Computed values

AgAsO2 [C2]
functional: Boltzmann equation in r2SCAN
relative coherence contribution to the lattice thermal conductivity at 300 K (BTE, r2SCAN): 16.83 %
max/min LTC anisotropy at 300 K (DFT-r2SCAN + BTE): 1.15
lattice thermal conductivity along the least conductive direction at 300 K (BTE, r2SCAN): 1.18 W/(m·K)
r2SCAN Boltzmann-equation mean phonon linewidth relative to frequency at 300 K: 7.12 %
lattice thermal conductivity (κxx + κyy + κzz)/3 at 300 K in r2SCAN: 1.3 W/(m·K)

scheelite-type BaMoO4
functional: Boltzmann equation in r2SCAN
relative coherence contribution to the lattice thermal conductivity at 300 K (BTE, r2SCAN): 8.92 %
max/min LTC anisotropy at 300 K (DFT-r2SCAN + BTE): 1.24
lattice thermal conductivity along the least conductive direction at 300 K (BTE, r2SCAN): 2.23 W/(m·K)
r2SCAN Boltzmann-equation mean phonon linewidth relative to frequency at 300 K: 2.36 %
lattice thermal conductivity (κxx + κyy + κzz)/3 at 300 K in r2SCAN: 2.6 W/(m·K)

InAsSe [Pnma]
functional: Boltzmann equation in r2SCAN+rVV10
remark: relaxed again to a c axis 7% shorter than its try's
relative coherence contribution to the lattice thermal conductivity at 300 K (BTE, r2SCAN): 1.42 %
r2SCAN Boltzmann-equation mean phonon linewidth relative to frequency at 300 K: 1.38 %

Bi2Sb2S3 [R-3m]
functional: Boltzmann equation in r2SCAN+rVV10
relative coherence contribution to the lattice thermal conductivity at 300 K (BTE, r2SCAN): 8.00 %
average frequency-normalised phonon broadening at 300 K from r2SCAN including dispersion interactions: 3.5 %

Ag2ZnSnTe3Se [Cm]
functional: Boltzmann equation in r2SCAN+rVV10
relative coherence contribution to the lattice thermal conductivity at 300 K (BTE, r2SCAN): 10.07 %
average frequency-normalised phonon broadening at 300 K from r2SCAN including dispersion interactions: 5.7 %

CuInSiTe4 [I-4]
functional: Boltzmann equation in r2SCAN
relative coherence contribution to the lattice thermal conductivity at 300 K (BTE, r2SCAN): 1.07 %
max/min LTC anisotropy at 300 K (DFT-r2SCAN + BTE): 1.46
lattice thermal conductivity along the least conductive direction at 300 K (BTE, r2SCAN): 3.63 W/(m·K)
r2SCAN Boltzmann-equation mean phonon linewidth relative to frequency at 300 K: 1.22 %
lattice thermal conductivity (κxx + κyy + κzz)/3 at 300 K in r2SCAN: 4.19 W/(m·K)

Cu2In2Se3S [C2]
functional: Boltzmann equation in r2SCAN+rVV10
relative coherence contribution to the lattice thermal conductivity at 300 K (BTE, r2SCAN): 1.59 %
max/min LTC anisotropy at 300 K (DFT-r2SCAN + BTE): 1.08
lattice thermal conductivity along the least conductive direction at 300 K (BTE, r2SCAN): 6.78 W/(m·K)
r2SCAN Boltzmann-equation mean phonon linewidth relative to frequency at 300 K: 3.28 %
κl,avg (300 K, phonon BTE, r2SCAN): 7.01 W/(m·K)

CdI2-type HfSe2
functional: Boltzmann equation in r2SCAN+rVV10
relative coherence contribution to the lattice thermal conductivity at 300 K (BTE, r2SCAN): 0.84 %
max/min LTC anisotropy at 300 K (DFT-r2SCAN + BTE): 5.18
lattice thermal conductivity along the least conductive direction at 300 K (BTE, r2SCAN): 2.22 W/(m·K)
r2SCAN Boltzmann-equation mean phonon linewidth relative to frequency at 300 K: 2.76 %
average lattice thermal conductivity at 300 K (r2SCAN+rVV10): 8.39 W/(m·K)

MgHg2CdTe4 [I-42m]
functional: Boltzmann equation in r2SCAN+rVV10
relative coherence contribution to the lattice thermal conductivity at 300 K (BTE, r2SCAN): 13.44 %
max/min LTC anisotropy at 300 K (DFT-r2SCAN + BTE): 1.42
lattice thermal conductivity along the least conductive direction at 300 K (BTE, r2SCAN): 0.52 W/(m·K)
r2SCAN Boltzmann-equation mean phonon linewidth relative to frequency at 300 K: 6.20 %
average lattice thermal conductivity at 300 K (r2SCAN+rVV10): 0.70 W/(m·K)

MgZn2S3 [Cmc21]
functional: Boltzmann equation in r2SCAN
relative coherence contribution to the lattice thermal conductivity at 300 K (BTE, r2SCAN): 0.90 %
max/min LTC anisotropy at 300 K (DFT-r2SCAN + BTE): 1.16
lattice thermal conductivity along the least conductive direction at 300 K (BTE, r2SCAN): 14.48 W/(m·K)
r2SCAN Boltzmann-equation mean phonon linewidth relative to frequency at 300 K: 1.33 %
lattice thermal conductivity (κxx + κyy + κzz)/3 at 300 K in r2SCAN: 15.6 W/(m·K)

Li2SrGeS4 [I-42m]
functional: Boltzmann equation in r2SCAN
relative coherence contribution to the lattice thermal conductivity at 300 K (BTE, r2SCAN): 4.58 %
max/min LTC anisotropy at 300 K (DFT-r2SCAN + BTE): 1.26
lowest directional κL at 300 K (r2SCAN): 2.83 W/(m·K)
r2SCAN Boltzmann-equation mean phonon linewidth relative to frequency at 300 K: 2.10 %
κl,avg (300 K, phonon BTE, r2SCAN): 3.32 W/(m·K)

La2IrO6 [P21/c]
functional: Boltzmann equation in r2SCAN
relative coherence contribution to the lattice thermal conductivity at 300 K (BTE, r2SCAN): 7.21 %
mode-averaged phonon linewidth normalized by frequency at 300 K with the r2SCAN meta-GGA: 2.5 %